DFT results

compound & system & theory & remark & apparent activation energy relative to the gas-phase reactant [eV] & E$_{TS}$(covered) − E$_{TS}$(clean), both relative to the gas phase [eV] \\
\hline
the reaction Ru(CH2CHCHCH2)(PhEt)* → Ru(cyclo[C(CHCH3)CHCHCHCHCH])(CH2CHCHCH2)* + H* on Ru(0001) precovered with 7.5 O per nm² & 1.59 nm² cell, PhEt: ethylbenzene & r2SCAN+rVV10//rev-vdW-DF2 & the same calculation in rev-vdW-DF2 missed its lab check on clean surfaces' barriers & -2.51 & 0.93 \\